Simulation summary

La2ZnTi3O10 (I-4m2), at 4 GPa by GGA-PBE → volume change -2.903 %
MnFeCo₃Ni₃ (P4mm) by PET-OMat-S (machine-learned potential) → C44 123.8 GPa, Poisson's ratio νH in the Hill approximation 0.296, polycrystalline P-wave velocity 5.625 km/s, aggregate shear-wave velocity VS 3.030 km/s, Debye temperature ΘD from the average sound velocity 451.3 K
B20 CoSi (P213), -2% biaxial strain in the (001) plane by PW91 → E(ε) − E(0) 11.44 meV atom⁻¹, mean in-plane stress σ∥ (positive = tensile) -8.345 GPa
Ca₅V₂BiO₁₀ (P1) by PBE+U → average volume per atom 13.8 Å³/atom